When m-phase Hf0.5Zr0.5O2 (P21/c) with a cerium content of 12.5% of all cations (0% biaxial strain relative to the polar phase's (001) plane, lowest-energy orientation for this phase, one Hf14Zr14Ce4O64 SQS cell) is calculated with r2SCAN+rVV10, the effective coordination number of O is 3.4 and the mean bond length of O is 2.149 Å.

When an I atom (bonded to Si of the surface) of reacted HfI4 (split into HfI3 (on O) and I (on Si)) on amorphous SiO2 with 4.1 Si-CH3 groups/nm² (adsorption density 0.69 nm⁻²) is calculated with HSE06 ΔSCF on r2SCAN+rVV10 geometries (remark: not checked against measurements; one small patch, and a learned potential made the glass; other products may be lower), the core-level I 3d5/2 binding-energy shift (relative to I bonded to Hf in gaseous HfI4) is -1.36 eV.

We ran r2SCAN molecular dynamics on one impact of a neutral 25 eV Ar atom on chlorine-terminated silicon (100) in the 2×1 reconstruction (one Cl at each end of every dimer) (incident along the normal, on a line that passes 0.51 Å from Cl 1.9 Å above the top and 0.27 Å from Si at the top, slab at 0 K) (remark: one trajectory, not a mean) and found that its greatest depth of the Ar (below the host's highest atom, negative above it) is -2.59 Å, its closest approach of the projectile to any Cl atom is 1.64 Å, its closest approach of the projectile to any Si atom is 3.12 Å, its greatest recoil energy of any of the slab's Si atoms is 4.10 eV and its greatest recoil energy of any of the slab's Cl atoms is 15.18 eV.

We ran LDA on layered hexagonal Al0.75Sc0.25N doped with 8.33 cat% Ga, held flat (pinned to the wurtzite polymorph's (0001) surface mesh, biaxial in-plane strain of -3%, cation disorder from a single Al32Sc12Ga4N48 SQS) (remark: the same calculation in HSE06 missed its lab check) and found that its calculated band gap (counting any defect levels) is 1.82 eV.

We ran scalar-relativistic LDA on a pair of neutral K and Tl atoms in vacuum (lowest-lying state found, classical elastic scattering, repulsive part of the interaction, vs. relative kinetic energy) (remark: not checked against measurements) and found that its momentum-transfer cross section (at 100 eV) is 4.78 Å², its momentum-transfer cross section (at 300 eV) is 2.89 Å², its momentum-transfer cross section (at 1000 eV) is 1.56 Å² and its momentum-transfer cross section (at 3000 eV) is 0.811 Å².

We ran HSE06 + transition-state theory with a kT/h prefactor on an N DB with two Si back bonds near the Si3N4/(001) Si interface (1.6 Å into the amorphous Si3N4 from interface 2, total charge 0, reaction: N-H → bare N + H in a nearby bond) (remark: one path at one site in one model; the atom ends bonded to another, not bare; not checked against measurements) and found that its log10 of the zero-point-corrected reverse rate per second (at 125 °C) is 1.0 and its log10 of the zero-point-corrected reverse rate per second (at 400 °C) is 6.1.

When the production of OAc⁻ plus Cu(OAc) by dissociative attachment of a free electron to vapor-phase Cu(OAc)2 is calculated with PBE0-D3(BJ)//ωB97X-D3(BJ) (remark: not checked against measurements), the thermochemical threshold energy at 0 K is 0.58 eV.

When the gas-phase dissociative ionization e⁻ + MnBr(CO) → Mn(CO) + Br⁺ + 2 e⁻ is calculated with ωB97M-V//ωB97X-D3(BJ) (remark: not checked against measurements; a ligand is only loosely held, with no true bond), the thermochemical threshold energy at 0 K is 14.98 eV.

When C5H5 adsorbed on the Al/Ir-terminated IrAl(110) surface (slab cell with a surface area of 1.79 nm²) is calculated with rev-vdW-DF2 (remark: not checked against measurements), the mean formation energy per adsorbate (0.6 per nm², against CH4(g) and H2(g)) is 4.72 eV, the mean formation energy per adsorbate (1.1 per nm², against CH4(g) and H2(g)) is 4.73 eV, the mean formation energy per adsorbate (1.7 per nm², against CH4(g) and H2(g)) is 4.74 eV, the mean formation energy per adsorbate (2.2 per nm², against CH4(g) and H2(g)) is 4.76 eV, the mean formation energy per adsorbate (2.8 per nm², against CH4(g) and H2(g)) is 4.88 eV and the mean formation energy per adsorbate (3.9 per nm², against CH4(g) and H2(g)) is 5.11 eV.

We ran BEEF-vdW on rescaled rev-vdW-DF2 geometries on As in place of one Ti atom 4.0 Å below the Al-terminated Al3Ti(110) surface (As relaxes off the site) (remark: the same calculation in rev-vdW-DF2 missed its lab check on pure metals) and found that its substitution energy (As taken from gaseous AsH3 minus 3/2 H2, Ti returned to solid Ti) is 1.22 eV.

When m-phase ZrO2 (P21/c) with a silicon content of 3.12% of all cations (relaxed lattice parameters and positions (zero stress), one Zr31SiO64 SQS, no configurational averaging) is calculated with r²SCAN (remark: not checked against measurements), the shortest edge of the pseudocubic cell is 5.147 Å, the middle edge of the pseudocubic cell is 5.185 Å and the longest edge of the pseudocubic cell is 5.361 Å.

We ran rev-vdW-DF2 on the Al_Ti defect 5.1 Å beneath the Si/Ti-terminated (210) surface of TiSi (axes b < c < a) (remark: this method missed its lab check on pure metals) and found that its substitution energy (Al taken from solid Al, Ti returned to solid Ti) is 2.70 eV.

When the gas-phase dissociation SnH2(tBu) → SnH2 + tBu is calculated with ωB97M-V//ωB97X-D3(BJ) (remark: not checked against measurements), the bond dissociation energy at 0 K is 1.32 eV.

When C replacing one S atom in an isolated Janus MoSSe monolayer of 2H type is calculated with r2SCAN+rVV10+SOC (remark: such values missed their lab check), the transition level above valence band (+1/0) is -0.32 eV, the transition level below conduction band (+1/0) is 1.92 eV, the transition level relative to the vacuum level (+1/0) is -6.13 eV, the transition level above valence band (0/-1) is 1.22 eV, the transition level below conduction band (0/-1) is 0.38 eV and the transition level relative to the vacuum level (0/-1) is -4.60 eV.

We ran ωB97M-V/SMD//B3LYP-D4 on the second transition state in the aqueous cleavage of the Si-N bond of Si(OSi(OH)3)(OH)2-NHSiH3 (a cluster model of nitride with silica on it) by F⁻ (3 further explicit waters, etchant at 1 mol/L, associative path; at this point: 2 H transfers) and found that its Si-N Wiberg bond order (bond to the leaving group) is 0.50, its intrinsic atomic orbital charge on the central Si is 1.88 e and its intrinsic atomic orbital charge on the leaving N is -1.04 e.

When an O atom (bonded to 3 Hf at 2.08 to 2.53 Å and 1 Pt at 2.12 Å; 2.2 Å into the amorphous HfO2 from the electrode's outer plane) in a stack of metal-insulator-metal structure with Pt(111) electrodes and an amorphous HfO2 dielectric is calculated with PBEsol ΔSCF on r2SCAN geometries (remark: atoms' shifts narrowly missed their lab check; one small model of the interface; the stack has a lower, rebuilt form; the oxide's binding energies are probably too high), the core-level O 1s binding energy (from the Fermi level, calibrated to one measured line) is 529.64 eV.

We ran r²SCAN on the fcc Cu(111) / Mo-terminated A15 Mo3Al(001) junction (layers bottom-up, 18:4 surface cells, max. strain 2.2%, close-packed directions parallel) (remark: this method missed its lab check; an idealized interface) and found that its work of adhesion (between the lower Cu and the upper Mo3Al) is 3.64 J/m².

When a surface W atom (bonded to 10 W, and to C and W of the adsorbate; level with the adsorbate-free surface's top heavy atom; one of 2 alike) beside the adsorbed product of the step W(CO)6 → W(CO)5* + CO* on adsorbate-free W (110) facet (adsorption density 0.88 nm⁻²) is calculated with RPBE ΔSCF on r2SCAN+rVV10 geometries (remark: its lab check passed, but had no case like this; the product may have lower forms), the core-level W 4f7/2 binding energy (from the Fermi level, calibrated to one measured line) is 31.18 eV and the core-level W 4f7/2 binding-energy shift (relative to the substrate's own line) is -0.21 eV.

We ran harmonic transition-state theory on r2SCAN+rVV10//rev-vdW-DF2 on the reaction IrCl(CO)3* + H* → Ir(CO)3* + HCl* on Ir(111) (remark: the same calculation in rev-vdW-DF2 missed its lab check on barriers) and found that its log10 of the forward rate constant in s⁻¹ (200 °C, per site at unit coverages) is 0.2, its log10 of the forward rate constant in s⁻¹ (300 °C, per site at unit coverages) is 2.6, its log10 of the forward rate constant in s⁻¹ (400 °C, per site at unit coverages) is 4.2 and its log10 of the backward rate constant in s⁻¹ (300 °C, per site at unit coverages) is 11.2.

When gaseous GeCl2I (name: dichloroiodogermyl radical) is calculated with binary-encounter-Bethe (BEB) theory on Hartree-Fock orbitals with an ωB97M-V threshold (remark: not checked against measurements), the peak total electron-impact ionization cross section is 14.0 Å² and the electron energy at the peak of the ionization cross section is 62 eV.

We ran r2SCAN-D4/SMD//B3LYP-D4 with no outer waters on the aqueous conversion of [Zn(NH2OH)(H2O)5]²⁺ (octahedral, singlet, ligand bound by 1 amine N, protonated at O on N) to [Zn(NH2OH)(H2O)4]²⁺ (trigonal bipyramidal, singlet, ligand bound by 1 amine N, protonated at O on N) (balanced by liquid water; ligand, in any protonation state: hydroxylamine) (remark: not checked against measurements; a structure keeps a stray imaginary mode) and found that its standard Gibbs energy change at 25 °C is 10.8 kJ/mol.

When B on Si's site next to interstitial H in HfSiO4 in I41/amd (charge 0, C1 symmetry, local vibrational mode: the highest of 4, mainly a stretch of O-H) is calculated with r²SCAN, the harmonic wavenumber is 3646 cm-1, the harmonic wavenumber (D in place of the defect's H) is 2653 cm-1 and the harmonic wavenumber (¹⁸O in place of ¹⁶O at an O 0.97 Å from the defect's H) is 3634 cm-1.

When the reaction RhCl(PF3)2(g) + e⁻ → Rh(PF3)2⁺(g) + Cl⁻(g) + e⁻ is calculated with r2SCAN-D4//ωB97X-D3(BJ) (remark: not checked against measurements), the thermochemical threshold energy at 0 K is 7.75 eV.

We ran LAK on r2SCAN geometries on an O atom (bonded to 1 In and 2 Ga; to 1 In and 3 Ga without the defect; 3.74 Å from the defect) at interstitial H (charge -1; as a hydroxyl; nearest metals Ga at 2.4 Å, Ga at 2.4 Å, Ga at 2.4 Å, Ga at 2.5 Å and Ga at 2.8 Å) in a-InGaZnO (In:Ga:Zn = 1:4:1) (remark: such values missed their lab check; a learned potential made the glass; it may ionize in a larger cell; metals trap two of the electrons, and in HSE06 such forms are almost never as stable as charge +1) and found that its quadrupole coupling C_Q of ¹⁷O is 4.08 MHz.